crystal & symmetry & case & measured & method & remark & result \\
\hline
Ti2O3F2 & C2/c & - & - & DFT-r2SCAN & - & static relative permittivity ε$_s$ entering the polaron model 36.3 \\
Ge5Si & Pbam & - & - & r2SCANh & - & magnetization M 0.00 Bohr magnetons per atom \\
MgGa2GeP4 & I-42m & (110) surface & - & DFT-r2SCAN & - & surface energy γ 0.86 J m-2 \\
Cu$_3$Sn & P6$_3$/mmc & - & Cu3Sn (ε, orthorhombic, Cmcm): linear thermal expansion coefficient = 19 10⁻⁶/K & r2SCAN, quasi-harmonic to first order & - & r2SCAN-calculated average linear thermal expansivity at room temperature 19.1 ppm/K; thermodynamic Gruneisen parameter γ$_{th}$ at room temperature from the r2SCAN meta-GGA 2.39; thermal pressure coefficient αK_T at room temperature calculated with r²SCAN 6.81 MPa/K \\
Nb$_5$C$_4$N & C2/m & pair: C N & - & PET-MAD, in a cluster expansion on structures that the potential relaxed and DFT didn't & not scaled to DFT & fractional antisite occupancy at 1000 K from a cluster expansion fitted to a machine-learning interatomic potential and scaled to DFT 80 %; chemical ordering energy from a cluster expansion fitted to a machine-learning potential and rescaled to DFT 4 meV atom⁻¹ \\
AgMnSe2 & Cm & - & - & DFT-r2SCAN & - & density 6.13 g/cm^3; energy above the convex hull of competing phases 35 meV atom⁻¹; energy of cohesion 3.29 eV per atom; D(E$_F$) 0.34 per eV per atom \\
Ca2Y3Zn2N5 & I4/mmm & - & - & DFT-r2SCAN & - & magnetization M 0.00 Bohr magnetons per atom \\
Rb$_4$Pd$_2$PoSe$_2$S & Pmm2 & - & - & vdW-DF3-opt2 & - & E$_f$ -0.85 eV per atom \\
Zr$_8$N$_7$ & Fm$\bar{3}$m & - & - & DFT-r2SCAN & - & shear modulus 125 GPa; elastic modulus (E) 320 GPa \\
CdHfF$_6$ & Fm$\bar{3}$m & - & - & HSE06 with spin-orbit coupling where it matters, over all directions & - & effective mass of electrons 0.64 mₑ \\
Cu$_2$ZnTi$_2$Ta$_2$O$_{12}$ & Pnnn & - & - & r2SCAN+U, with HSE06's ε∞ & - & maximum phonon frequency ω$_{max}$ at Γ (with NAC) 835 1/cm \\
CsPbP & P63mc & - & - & r2SCAN+rVV10 & - & bulk modulus B 26 GPa \\
MnGeB2O6 & P-31c & temperature: 300 & - & Boltzmann equation in PET-OMat, on a structure that the potential relaxed and DFT didn't & - & ratio of coherences' conductivity κ$_C$ to total lattice thermal conductivity at room temperature (Boltzmann equation, machine-learned force field) 4.89 %; τ$_{4ph}$⁻¹/τ$_{tot}$⁻¹ for heat-carrying phonons at room temperature (machine-learned potential, Boltzmann equation) 5.5 %; MFP below which phonons contribute 50% of κ$_{lat}$ at room temperature (ML potential, BTE) 32.6 nm; 300 K lattice thermal conductivity (LTC) along a from the Peierls–Boltzmann equation using a machine-learned potential 9.30 W/(m K); BTE-calculated LTC along the b axis at room temperature using a machine-learning force field (MLFF) 9.30 W/(m K); κ$_L$,c(300 K) from MLIP + phonon BTE 6.06 W/(m K) \\
InAlN2 & Pna21 & - & - & DFT-r2SCAN & - & density 5.54 g/cm^3; energy above the convex hull of competing phases 14 meV atom⁻¹; energy of cohesion 4.74 eV per atom \\
CsPbSb & P3m1 & - & - & r2SCAN+rVV10 & - & bulk modulus B 22 GPa \\
BaCa4Se5 & R-3m & wavelength: 355, thickness: 2000, diameter: 80, bias: 5, gap: HSE06, bands: semilocal & - & HSE06, with r2SCAN's spin-orbit correction & - & calculated photodiode E$_g$ 2.58 eV \\